First-principles data

At the rev-vdW-DF2 level, Ta(NH₂)F₃ adsorbed on the N-terminated (101̄1) surface of ε-TaN (remark: this method missed its lab check) shows an E_form using solid Ta and HF, NH₃ and H₂ gases as references of -7.19 eV. According to HSE06, an O vacancy near the interface of amorphous SiO2 on amorphous InGaZnO4 (5.6 Å into the amorphous SiO2 from interface 1, at a site bonded to 2 Si, Fermi level at the VBM of amorphous InGaZnO4, against O2 molecules) (remark: one site in one model; not checked against measurements) has an E_f (q = 0) of 5.49 eV. At the RPBE//rev-vdW-DF2 level, CH₃C(O)₂CHC(CH)O on Ru(101̄1) (remark: the same calculation in rev-vdW-DF2 missed its lab check) shows a formation energy w.r.t. CH₄(g) + H₂O(g) + H₂(g) of 7.27 eV. According to HISS, a peroxide center from intrinsic hole trapping (q = +2) in low-density amorphous InGaZnO₄ at 4.75 g/cc (on atoms within a few Å of an O site at the top of the valence band, originally bonded to Zn at 1.92 Å, Zn at 1.94 Å, In at 2.12 Å, Fermi level at the conduction band minimum, against the perfect film) (remark: a learned potential made the glass; not checked against measurements, and a related check on crystals missed; one site in one model; includes a lasting rearrangement of the glass) has an E_f (q = +2) of 4.22 eV.